In experiments on unstrained Sb2SeTe2 (tetradymite type, R-3m), a = 4.188, c = 29.937 Å. Within PBE+D3(BJ), tetradymite-type Sb₂SeTe₂ (+1% (0001) biaxial strain) is found to have a lattice constant a of 4.230 Å, a cell length c of 28.98 Å, a volumetric mass density of 6.409 g/cm³, a mean nearest-neighbour (NN) spacing of 2.996 Å, a shortest bond length from Se to its first coordination sphere of 3.003 Å and a distance from Se to its farthest first-shell neighbor of 3.003 Å.
Cu₂Mn₂AsSb [No. 11] (uniaxial strain ε = -4.5% along [100]) was studied in DFT (PBE), where its lattice constant a equals 6.116 Å, its lattice parameter b equals 3.973 Å, its cell length c equals 7.898 Å, its volumetric mass density equals 7.505 g/cm³, its mean nearest-neighbour (NN) spacing equals 2.529 Å and its shortest bond length from Sb to its first coordination sphere equals 2.636 Å.
When Ti2CSn (P63/mmc) is measured, a = 3.16, c = 13.67 Å (MAX phase) and the density is 6.36 g/cm³ (211 MAX phase, theoretical density from lattice parameters). Ti2CSn MAX phase [P63/mmc] was studied in r2SCAN meta-GGA, where its lattice constant a equals 3.169 Å, its cell length c equals 13.73 Å, its volumetric mass density equals 6.300 g/cm³ and its mean nearest-neighbour (NN) spacing equals 2.345 Å.
AgAuO [No. 67] was studied in DFT (PBEsol), where its lattice constant a equals 6.359 Å, its lattice parameter b equals 7.606 Å, its cell length c equals 4.244 Å, its volumetric mass density equals 10.38 g/cm³, its mean nearest-neighbour (NN) spacing equals 2.034 Å and its shortest bond length from Au to its first coordination sphere equals 1.996 Å.
Ga₃Al₅N₈ [No. 156] (38% unlike-species pairs, P3m1 ordering) was studied in DFT (PBEsol), where its lattice constant a equals 3.138 Å, its cell length c equals 20.27 Å, its volumetric mass density equals 4.381 g/cm³ and its mean nearest-neighbour (NN) spacing equals 1.905 Å.
Experimentally, Mn (α, I-43m) at ambient pressure has a density of 7.4 g/cm³ (298 K). manganese metal (Mn) [No. 69] (15 GPa) was studied in DFT (PBE), where its lattice constant a equals 2.720 Å, its lattice parameter b equals 3.889 Å, its cell length c equals 3.966 Å, its volumetric mass density equals 8.696 g/cm³, its mean nearest-neighbour (NN) spacing equals 2.373 Å and its shortest bond length from Mn to its first coordination sphere equals 2.373 Å.
Within DFT (PBEsol), ZrSiC₂ [No. 186] is found to have a lattice constant a of 3.286 Å, a cell length c of 11.24 Å, a volumetric mass density of 4.531 g/cm³, a mean nearest-neighbour (NN) spacing of 1.971 Å, a shortest bond length from Si to its first coordination sphere of 1.898 Å and a distance from Si to its farthest first-shell neighbor of 1.977 Å.
Experiment gives SiC (α, P63mc) a density of 3.2 g/cm³ (ceramic, sintered). Within DFT (PBEsol), silicon carbide (SiC) [No. 156] is found to have a lattice constant a of 3.087 Å, a cell length c of 7.841 Å, a volumetric mass density of 3.088 g/cm³, a mean nearest-neighbour (NN) spacing of 1.798 Å and a shortest interatomic distance involving Si of 1.889 Å.
Within DFT (PBE), Mo₂Cr₂CN₃ [No. 156] (remark: doubtful) is found to have a lattice constant a of 2.805 Å, a cell length c of 10.84 Å, a volumetric mass density of 7.870 g/cm³, a mean nearest-neighbour (NN) spacing of 2.085 Å, a shortest bond length from C to its first coordination sphere of 2.047 Å and a distance from C to its farthest first-shell neighbor of 2.174 Å.
Within r2SCAN meta-GGA, Ru₄Pt₂NiAl₇ [No. 99] is found to have a lattice constant a of 3.020 Å, a cell length c of 20.46 Å, a volumetric mass density of 9.273 g/cm³, a mean nearest-neighbour (NN) spacing of 2.552 Å, a shortest bond length from Ru to its first coordination sphere of 2.524 Å and a distance from Ru to its farthest first-shell neighbor of 3.020 Å.
PbCdS₂ [No. 156] (1.5 GPa) was studied in DFT (PBE), where its lattice constant a equals 4.200 Å, its cell length c equals 7.754 Å, its volumetric mass density equals 5.380 g/cm³, its mean nearest-neighbour (NN) spacing equals 2.613 Å, its shortest bond length from S to its first coordination sphere equals 2.543 Å and its distance from S to its farthest first-shell neighbor equals 2.766 Å.
When unstrained PbS (galena, Fm-3m) is measured, a = 5.936 Å and the density is 7.6 g/cm³. Within DFT (PBE), galena (lead sulphide) [No. 225] (uniaxial strain ε = +1.2% along [111]) is found to have a lattice constant a of 6.016 Å, a volumetric mass density of 7.300 g/cm³, a mean nearest-neighbour (NN) spacing of 3.008 Å, a shortest bond length from S to its first coordination sphere of 3.008 Å, a distance from S to its farthest first-shell neighbor of 3.008 Å and a mean transverse strain ε_trans of -0.392 %.
CdZn2SSe2 [P3m1] (at 1.5 GPa) was studied in DFT (PBEsol), where its lattice constant a equals 3.994 Å, its cell length c equals 9.814 Å, its volumetric mass density equals 5.306 g/cm³, its mean nearest-neighbour (NN) spacing equals 2.392 Å, its shortest bond length from S to its first coordination sphere equals 2.296 Å and its distance from S to its farthest first-shell neighbor equals 2.482 Å.
Within DFT (PBE), SrBeTiPb₂ [No. 129] (-1.5% (001) biaxial strain) (remark: doubtful) is found to have a lattice constant a of 4.547 Å, a cell length c of 11.87 Å, a shortest bond length from Pb to its first coordination sphere of 2.543 Å, a distance from Pb to its farthest first-shell neighbor of 2.744 Å and a strain along the (001) plane normal of 2.318 %.
When unstrained ZnO (P63mc) is measured, a = 3.25, c = 5.2 Å. When unstrained ZnO (zincite, P63mc) is measured, the density is 5.68 g/cm³ (specific gravity). Within DFT (PBE), wurtzite zinc(II) oxide [No. 186] (uniaxial strain ε = -2% along [112̄0]) is found to have a lattice constant a of 3.293 Å, a cell length c of 5.333 Å, a volumetric mass density of 5.479 g/cm³, a mean nearest-neighbour (NN) spacing of 1.999 Å, a shortest bond length from Zn to its first coordination sphere of 1.999 Å and a distance from Zn to its farthest first-shell neighbor of 2.007 Å.
Mg₄Zn₄S₅Se₃ [No. 160] (-2% (0001) biaxial strain) was studied in DFT (PBEsol), where its lattice constant a equals 3.874 Å, its cell length c equals 79.35 Å, its volumetric mass density equals 3.652 g/cm³, its mean nearest-neighbour (NN) spacing equals 2.378 Å, its shortest bond length from S to its first coordination sphere equals 2.307 Å and its distance from S to its farthest first-shell neighbor equals 2.445 Å.